DFT results

Task: estimate the ωB97M-V/SMD//B3LYP-D4 with no outer waters result for the [Ir(C3H4N2)(OH)(H2O)4]²⁺ complex in water (octahedral, singlet, ligand bound by 1 ring N, protonated at ring N; ligand, in any protonation state: pyrazole).
Answer: IAO-derived charge on the iridium atom 1.32 e, intrinsic atomic orbital charge on the pyrazole ligand 0.31 e, ⟨q_IAO⟩ of the H₂O ligands 0.23 e, hydroxide ligand IAO charge -0.54 e and charge of the most positive hydrogen atom in the intrinsic atomic orbital basis 0.452 e